First-principles data

polar orthorhombic (Pca21) ZrO2 with Gd on 3.12% of the cation sites and Ta on 3.12% of the cation sites (stress-free, one quasi-random Zr30GdTaO64 cell, uniform polarization reversal with oxygen crossing the cation planes, through Pbcm) was studied in DFT (PBEsol) (remark: the same calculation in r2SCAN+rVV10 missed its lab check; real films switch at far lower fields), where its intrinsic coercive field from the path's steepest slope (forward) equals 14.5 MV/cm and its intrinsic coercive field from the path's steepest slope (backward) equals 14.9 MV/cm.
Within DFT (PBEsol), polar orthorhombic (Pca21) HfO2 with Al on 6.25% of the cation sites and compensating vacancies on 1.56% of the O sites ((001) film at 0% biaxial strain, one quasi-random Hf30Al2O63 cell, uniform polarization reversal with oxygen crossing the cation planes, through Pbcm) (remark: the same calculation in r2SCAN+rVV10 missed its lab check; real films switch at far lower fields) is found to have an intrinsic coercive field from the path's steepest slope (forward) of 19.3 MV/cm and an intrinsic coercive field from the path's steepest slope (backward) of 16.1 MV/cm.
Within DFT (r2SCAN), Be/O co-substituted wurtzite AlN (4.17% of cation sites Be, 4.17% of anion sites O) (stress-free, single Al₄₆Be₂N₄₆O₂ special quasirandom structure, collective polarization reversal through the hexagonal-BN-like intermediate) (remark: the same calculation in r2SCAN+rVV10 missed its lab check; real films switch at far lower fields) is found to have an intrinsic coercive field from the path's steepest slope (forward) of 31.9 MV/cm and an intrinsic coercive field from the path's steepest slope (backward) of 32.4 MV/cm.
HfO₂ (polar orthorhombic, Pca2_1) co-doped with Al on 12.5% and Ce on 6.25% of cation sites, with charge-compensating vacancies on 3.12% of the O sublattice (cell relaxed to zero stress, single Hf₂₆Al₄Ce₂O₆₂ SQS, all units switched together through Pbcm, oxygen penetrating the cation planes) was studied in DFT (PBEsol) (remark: the same calculation in r2SCAN+rVV10 missed its lab check; real films switch at far lower fields), where its intrinsic coercive field from the path's steepest slope (forward) equals 17.7 MV/cm and its intrinsic coercive field from the path's steepest slope (backward) equals 17.2 MV/cm.
polar orthorhombic (Pca21) Hf0.5Zr0.5O2 with Sr on 3.12% of the cation sites and compensating vacancies on 1.56% of the O sites (stress-free, one quasi-random Zr16Hf15SrO63 cell, uniform polarization reversal with the polar and spacer layers swapping roles) was studied in DFT (PBEsol) (remark: the same calculation in r2SCAN+rVV10 missed its lab check; real films switch at far lower fields), where its intrinsic coercive field from the path's steepest slope (forward) equals 10.9 MV/cm and its intrinsic coercive field from the path's steepest slope (backward) equals 10.1 MV/cm.
Within DFT (PBEsol), Ce-alloyed polar Pca2₁ HfO₂ with Ce on 6.25% of cation sites ((001) film, 0% biaxial strain, Hf₃₀Ce₂O₆₄ SQS cell, homogeneous polarization switching via Pbcm with O crossing the cation planes) (remark: the same calculation in r2SCAN+rVV10 missed its lab check; real films switch at far lower fields) is found to have an intrinsic coercive field from the path's steepest slope (forward) of 17.9 MV/cm and an intrinsic coercive field from the path's steepest slope (backward) of 17.9 MV/cm.
wurtzite GaN with Sc on 16.7% of the cation sites ((0001) film at +2% biaxial strain, one quasi-random Ga40Sc8N48 cell, uniform polarization reversal through the layered hexagonal structure) was studied in DFT (PBEsol) (remark: the same calculation in r2SCAN+rVV10 missed its lab check; real films switch at far lower fields), where its intrinsic coercive field from the path's steepest slope (forward) equals 26.4 MV/cm and its intrinsic coercive field from the path's steepest slope (backward) equals 26.5 MV/cm.
vacancy-compensated Be-doped wurtzite GaN (Be on 6.25% of cation sites, vacancies on 2.08% of N sites) (stress-free, single Ga₄₅Be₃N₄₇ special quasirandom structure, collective polarization reversal through the hexagonal-BN-like intermediate) was studied in DFT (r2SCAN) (remark: the same calculation in r2SCAN+rVV10 missed its lab check; real films switch at far lower fields), where its intrinsic coercive field from the path's steepest slope (forward) equals 41.2 MV/cm and its intrinsic coercive field from the path's steepest slope (backward) equals 39.6 MV/cm.
Mg-doped polar orthorhombic HfO₂ (Pca2₁) with Mg on 3.12% of cation sites and charge-compensating vacancies on 1.56% of O sites (stress-free, one Hf₃₁MgO₆₃ SQS, homogeneous ferroelectric reversal along the tetragonal-mediated path) was studied in DFT (PBEsol) (remark: the same calculation in r2SCAN+rVV10 missed its lab check; real films switch at far lower fields), where its intrinsic coercive field from the path's steepest slope (forward) equals 16.0 MV/cm and its intrinsic coercive field from the path's steepest slope (backward) equals 13.5 MV/cm.
Within DFT-LDA, ZrO₂ (polar orthorhombic, Pca2_1) co-doped with Y on 6.25% and Ce on 3.12% of cation sites, with charge-compensating vacancies on 1.56% of the O sublattice (cell relaxed to zero stress, single Zr₂₉Y₂CeO₆₃ SQS, all units switched together through Pbcm, oxygen penetrating the cation planes) (remark: the same calculation in r2SCAN+rVV10 missed its lab check; real films switch at far lower fields) is found to have an intrinsic coercive field from the path's steepest slope (forward) of 14.5 MV/cm and an intrinsic coercive field from the path's steepest slope (backward) of 17.0 MV/cm.
polar orthorhombic (Pca21) Hf0.5Zr0.5O2 with Y on 6.25% of the cation sites and compensating vacancies on 1.56% of the O sites ((001) film at -1% biaxial strain, one quasi-random Hf15Zr15Y2O63 cell, uniform polarization reversal with oxygen crossing the cation planes, through Pbcm) was studied in DFT (PBEsol) (remark: the same calculation in r2SCAN+rVV10 missed its lab check; real films switch at far lower fields), where its intrinsic coercive field from the path's steepest slope (forward) equals 17.9 MV/cm and its intrinsic coercive field from the path's steepest slope (backward) equals 17.5 MV/cm.
Within DFT (r2SCAN), wurtzite Ga0.75Sc0.25N with La on 4.17% of the cation sites (stress-free, one quasi-random Ga34Sc12La2N48 cell, uniform polarization reversal through the layered hexagonal structure) (remark: the same calculation in r2SCAN+rVV10 missed its lab check; real films switch at far lower fields) is found to have an intrinsic coercive field from the path's steepest slope (forward) of 25.7 MV/cm and an intrinsic coercive field from the path's steepest slope (backward) of 25.7 MV/cm.
Within DFT-LDA, polar orthorhombic Hf₀.₅Zr₀.₅O₂ (space group Pca2₁) (stress-free, one Hf₁₆Zr₁₆O₆₄ SQS, homogeneous ferroelectric reversal along the tetragonal-mediated path) (remark: the same calculation in r2SCAN+rVV10 missed its lab check; real films switch at far lower fields) is found to have an intrinsic coercive field from the path's steepest slope (forward) of 14.8 MV/cm and an intrinsic coercive field from the path's steepest slope (backward) of 14.7 MV/cm.
Within DFT (r2SCAN), polar orthorhombic ZrO₂ (space group Pca2₁) ((001) orientation, +1% biaxial strain, uniform P reversal, +P → tetragonal → -P) (remark: the same calculation in r2SCAN+rVV10 missed its lab check; real films switch at far lower fields) is found to have an intrinsic coercive field from the path's steepest slope (forward) of 9.9 MV/cm and an intrinsic coercive field from the path's steepest slope (backward) of 9.8 MV/cm.
Al-doped polar orthorhombic HfO₂ (Pca2₁) with Al on 6.25% of cation sites and charge-compensating vacancies on 1.56% of O sites (stress-free boundary conditions, one quasirandom Hf₃₀Al₂O₆₃ simulation cell, whole-cell polarization switching that swaps polar and spacer layers) was studied in DFT (PBEsol) (remark: the same calculation in r2SCAN+rVV10 missed its lab check; another path to the same state is lower; real films switch at far lower fields), where its intrinsic coercive field from the path's steepest slope (forward) equals 13.9 MV/cm and its intrinsic coercive field from the path's steepest slope (backward) equals 10.6 MV/cm.
Mg/Ta co-substituted wurtzite AlN with cation-site fractions of 25% Mg and 12.5% Ta (uniform switching path through layered-hexagonal, (0001) film, ε_biax = +2%, one quasirandom Al₃₀Mg₁₂Ta₆N₄₈ cell) was studied in DFT (r2SCAN) (remark: the same calculation in r2SCAN+rVV10 missed its lab check; real films switch at far lower fields), where its intrinsic coercive field from the path's steepest slope (forward) equals 12.6 MV/cm and its intrinsic coercive field from the path's steepest slope (backward) equals 11.3 MV/cm.
Within DFT (r2SCAN), polar orthorhombic (Pca21) HfO2 with Ca on 3.12% of the cation sites, compensating vacancies on 1.56% of the O sites and uncompensated vacancies on 1.56% of the O sites (stress-free, one quasi-random Hf31CaO62 cell, uniform polarization reversal with oxygen crossing the cation planes, through Pbcm) (remark: the same calculation in r2SCAN+rVV10 missed its lab check; real films switch at far lower fields) is found to have an intrinsic coercive field from the path's steepest slope (forward) of 19.1 MV/cm and an intrinsic coercive field from the path's steepest slope (backward) of 19.3 MV/cm.
Within DFT (PBEsol), Si-alloyed polar Pca2₁ HfO₂ with Si on 3.12% of cation sites (cell relaxed to zero stress, single Hf₃₁SiO₆₄ SQS, all units switched together through Pbcm, oxygen penetrating the cation planes) (remark: the same calculation in r2SCAN+rVV10 missed its lab check; real films switch at far lower fields) is found to have an intrinsic coercive field from the path's steepest slope (forward) of 19.8 MV/cm and an intrinsic coercive field from the path's steepest slope (backward) of 20.0 MV/cm.
Within DFT-LDA, polar orthorhombic (Pca21) HfO2 ((101) film at -1% biaxial strain, uniform polarization reversal with oxygen crossing the cation planes, through Pbcm) (remark: the same calculation in r2SCAN+rVV10 missed its lab check; real films switch at far lower fields) is found to have an intrinsic coercive field from the path's steepest slope (forward) of 17.5 MV/cm and an intrinsic coercive field from the path's steepest slope (backward) of 17.5 MV/cm.
polar orthorhombic (Pca21) ZrO2 with Ca on 3.12% of the cation sites and compensating vacancies on 1.56% of the O sites ((001) film at -1% biaxial strain, one quasi-random Zr31CaO63 cell, uniform polarization reversal through the tetragonal structure) was studied in DFT-LDA (remark: the same calculation in r2SCAN+rVV10 missed its lab check; real films switch at far lower fields), where its intrinsic coercive field from the path's steepest slope (forward) equals 7.1 MV/cm and its intrinsic coercive field from the path's steepest slope (backward) equals 6.8 MV/cm.
Within DFT (PBEsol), Ce-alloyed polar Pca2₁ HfO₂ with Ce on 6.25% of cation sites (stress-free boundary conditions, one quasirandom Hf₃₀Ce₂O₆₄ simulation cell, whole-cell polarization switching that swaps polar and spacer layers) (remark: the same calculation in r2SCAN+rVV10 missed its lab check; another path to the same state is lower; real films switch at far lower fields) is found to have an intrinsic coercive field from the path's steepest slope (forward) of 15.9 MV/cm and an intrinsic coercive field from the path's steepest slope (backward) of 15.8 MV/cm.
Within DFT (r2SCAN), o-HfO₂ (Pca21) with 6.25 cation % La filled layer by layer into adjacent cation planes stacked along [001] and compensating vacancies at 1.56% of the O positions (stress-free conditions, Hf₃₀La₂O₆₃ computational cell, concerted polarization reversal of the whole cell via the tetragonal state) (remark: the same calculation in r2SCAN+rVV10 missed its lab check; the tetragonal structure is distorted; real films switch at far lower fields) is found to have an intrinsic coercive field from the path's steepest slope (forward) of 19.2 MV/cm and an intrinsic coercive field from the path's steepest slope (backward) of 8.5 MV/cm.
Within r2SCAN+rVV10, Ca-doped polar orthorhombic Hf₀.₅Zr₀.₅O₂ (Pca2₁) with Ca on 3.12% of cation sites and charge-compensating vacancies on 1.56% of O sites (+1% biaxially strained (111) film, disorder represented by a single Zr₁₆Hf₁₅CaO₆₃ SQS, concerted polarization flip, polar and spacer layers exchanging roles) (remark: this method missed its lab check; real films switch at far lower fields) is found to have an intrinsic coercive field from the path's steepest slope (forward) of 10.0 MV/cm and an intrinsic coercive field from the path's steepest slope (backward) of 10.1 MV/cm.
Within r2SCAN+rVV10, Sc-doped polar orthorhombic ZrO₂ (Pca2₁) with Sc on 6.25% of cation sites and charge-compensating vacancies on 1.56% of O sites ((001) film, -3% biaxial strain, Zr₃₀Sc₂O₆₃ SQS cell, homogeneous polarization switching via Pbcm with O crossing the cation planes) (remark: this method missed its lab check; real films switch at far lower fields) is found to have an intrinsic coercive field from the path's steepest slope (forward) of 15.9 MV/cm and an intrinsic coercive field from the path's steepest slope (backward) of 16.4 MV/cm.
Within r2SCAN+rVV10, Ti-alloyed polar Pca2₁ Hf₀.₅Zr₀.₅O₂ with Ti on 6.25% of cation sites (+1% biaxially strained (111) film, disorder represented by a single Hf₁₅Zr₁₅Ti₂O₆₄ SQS, concerted polarization flip, polar and spacer layers exchanging roles) (remark: this method missed its lab check; another path to the same state is lower; real films switch at far lower fields) is found to have an intrinsic coercive field from the path's steepest slope (forward) of 11.6 MV/cm and an intrinsic coercive field from the path's steepest slope (backward) of 11.8 MV/cm.
Within r2SCAN+rVV10, polar orthorhombic (Pca21) ZrO2 with Gd on 3.12% of the cation sites, Ga on 3.12% of the cation sites and compensating vacancies on 1.56% of the O sites (stress-free, one quasi-random Zr30GdGaO63 cell, uniform polarization reversal with oxygen crossing the cation planes, through Pbcm) (remark: this method missed its lab check; real films switch at far lower fields) is found to have an intrinsic coercive field from the path's steepest slope (forward) of 13.4 MV/cm and an intrinsic coercive field from the path's steepest slope (backward) of 12.4 MV/cm.
Ge-alloyed polar Pca2₁ ZrO₂ with Ge on 6.25% of cation sites ((001) film, +1% biaxial strain, Zr₃₀Ge₂O₆₄ SQS cell, homogeneous polarization switching via Pbcm with O crossing the cation planes) was studied in DFT (PBEsol) (remark: the same calculation in r2SCAN+rVV10 missed its lab check; real films switch at far lower fields), where its intrinsic coercive field from the path's steepest slope (forward) equals 17.8 MV/cm and its intrinsic coercive field from the path's steepest slope (backward) equals 17.9 MV/cm.
Ga-doped polar orthorhombic ZrO₂ (Pca2₁) with Ga on 6.25% of cation sites and charge-compensating vacancies on 1.56% of O sites (stress-free boundary conditions, one quasirandom Zr₃₀Ga₂O₆₃ simulation cell, whole-cell polarization switching that swaps polar and spacer layers) was studied in DFT-LDA (remark: the same calculation in r2SCAN+rVV10 missed its lab check; real films switch at far lower fields), where its intrinsic coercive field from the path's steepest slope (forward) equals 9.1 MV/cm and its intrinsic coercive field from the path's steepest slope (backward) equals 5.6 MV/cm.
Within DFT (r2SCAN), La-doped polar orthorhombic Hf₀.₅Zr₀.₅O₂ (Pca2₁) with La on 6.25% of cation sites and charge-compensating vacancies on 1.56% of O sites ((001) film with εxx = εyy = +1% in the film plane, one Hf₁₅Zr₁₅La₂O₆₃ SQS supercell, all polar units switched together via the tetragonal phase) (remark: the same calculation in r2SCAN+rVV10 missed its lab check; the tetragonal structure is no minimum here, so the path may pass by others; real films switch at far lower fields) is found to have an intrinsic coercive field from the path's steepest slope (forward) of 8.8 MV/cm and an intrinsic coercive field from the path's steepest slope (backward) of 5.7 MV/cm.
Within r2SCAN+rVV10, Ge-alloyed polar Pca2₁ ZrO₂ with Ge on 9.38% of cation sites (stress-free boundary conditions, one quasirandom Zr₂₉Ge₃O₆₄ simulation cell, whole-cell polarization switching that swaps polar and spacer layers) (remark: this method missed its lab check; the polar phase is strongly distorted; the path passes a structure below both polar states; real films switch at far lower fields) is found to have an intrinsic coercive field from the path's steepest slope (forward) of 5.7 MV/cm and an intrinsic coercive field from the path's steepest slope (backward) of 6.2 MV/cm.
Within r2SCAN+rVV10, Hf₀.₅Zr₀.₅O₂ (polar orthorhombic, Pca2_1) co-doped with Y on 3.12% and Gd on 3.12% of cation sites, with charge-compensating vacancies on 1.56% of the O sublattice (cell relaxed to zero stress, single Hf₁₅Zr₁₅YGdO₆₃ SQS, all units switched together through Pbcm, oxygen penetrating the cation planes) (remark: this method missed its lab check; real films switch at far lower fields) is found to have an intrinsic coercive field from the path's steepest slope (forward) of 16.9 MV/cm and an intrinsic coercive field from the path's steepest slope (backward) of 15.9 MV/cm.
Al,F-codoped polar orthorhombic Hf₀.₅Zr₀.₅O₂ (Pca2₁) with Al on 3.12% of cation sites and F on 1.56% of anion sites (stress-free, one Zr₁₆Hf₁₅AlO₆₃F SQS, homogeneous ferroelectric reversal along the tetragonal-mediated path) was studied in DFT-LDA (remark: the same calculation in r2SCAN+rVV10 missed its lab check; real films switch at far lower fields), where its intrinsic coercive field from the path's steepest slope (forward) equals 13.5 MV/cm and its intrinsic coercive field from the path's steepest slope (backward) equals 14.9 MV/cm.